Simulation summary

Q: What does HSE06 give for Al<sub>4</sub>CO<sub>4</sub> (Cmc2<sub>1</sub>, #36)?
A: The computed bandgap is 5.2 eV.